Task: estimate the r²SCAN+rVV10 result for Cs3GaTe3 (C2/m, #12).
Answer: calculated smallest valence-to-conduction band separation at the same k-point 1.99 eV and calculated band gap with SOC 1.82 eV

Q: What does HSE06 hybrid DFT give for K2PaNpN4 (P2/m, #10)?
A: The calculated smallest valence-to-conduction band separation at the same k-point is 2.47 eV.

Task: estimate the r²SCAN+rVV10 result for ZrGeTeSe3 (Cmc21, #36).
Answer: calculated smallest valence-to-conduction band separation at the same k-point 0.60 eV and calculated band gap with SOC 0.56 eV

Task: estimate the HSE06 hybrid DFT result for C8H6F3N5O2 (P-1).
Answer: calculated smallest valence-to-conduction band separation at the same k-point 4.57 eV and calculated band gap with SOC 4.33 eV

Q: What does HSE06 hybrid DFT give for YTi2TaO8 (C2/m, #12)?
A: The calculated smallest valence-to-conduction band separation at the same k-point is 4.13 eV, the calculated band gap with SOC is 3.95 eV and the calculated Eg^dir (with SOC) is 4.13 eV.

Q: What does HSE06 hybrid DFT give for Cs2Ca2NpO6 (C2/m, #12)?
A: The calculated smallest valence-to-conduction band separation at the same k-point is 4.25 eV.

Q: What does HSE06 hybrid DFT give for C7H5ONS (P21, #4)?
A: The calculated smallest valence-to-conduction band separation at the same k-point is 4.32 eV and the calculated band gap with SOC is 4.08 eV.

Q: What does HSE06 hybrid DFT give for Na2Tl3GaBr6 (C2/m, #12)?
A: The calculated smallest valence-to-conduction band separation at the same k-point is 2.69 eV, the calculated band gap with SOC is 2.51 eV and the calculated Eg^dir (with SOC) is 2.56 eV.

Q: What does HSE06 hybrid DFT give for AgVTeO6 (P-31c)?
A: The calculated smallest valence-to-conduction band separation at the same k-point is 1.37 eV, the calculated band gap with SOC is 1.08 eV and the calculated Eg^dir (with SOC) is 1.33 eV.

Q: What does GW (G₀W₀@r²SCAN) give for NaLi2AsO4 (Pmn21, #31)?
A: The calculated smallest valence-to-conduction band separation at the same k-point is 7.93 eV, the Z_VBM is 0.79, the QP weight at the CBM is 0.86, the calculated band gap with SOC is 7.80 eV and the calculated Eg^dir (with SOC) is 7.93 eV.

Q: What does HSE06 hybrid DFT give for Ba3(Te2O5)(TeO3)Br2 (Pnma, #62)?
A: The calculated smallest valence-to-conduction band separation at the same k-point is 4.60 eV, the calculated band gap with SOC is 4.44 eV and the calculated Eg^dir (with SOC) is 4.56 eV.

Q: What does HSE06 hybrid DFT give for CIPS (CuInP2S6)?
A: The calculated smallest valence-to-conduction band separation at the same k-point is 2.69 eV and the calculated band gap with SOC is 2.65 eV.

Task: estimate the HSE06 hybrid DFT result for Mg2Ga2Se3S2 (P-3m1, #164).
Answer: calculated smallest valence-to-conduction band separation at the same k-point 1.59 eV, calculated band gap with SOC 1.46 eV and calculated Eg^dir (with SOC) 1.46 eV

Task: estimate the HSE06 hybrid DFT result for SrEu(OH)2I2 (Cm).
Answer: calculated smallest valence-to-conduction band separation at the same k-point 2.76 eV and calculated band gap with SOC 2.44 eV

Task: estimate the HSE06 hybrid DFT result for RbGdSe2 (P63/mmc).
Answer: calculated smallest valence-to-conduction band separation at the same k-point 2.79 eV

Q: What does HSE06 hybrid DFT give for Rb2TlCl3 (Immm)?
A: The calculated smallest valence-to-conduction band separation at the same k-point is 4.99 eV, the calculated band gap with SOC is 4.46 eV and the calculated Eg^dir (with SOC) is 4.54 eV.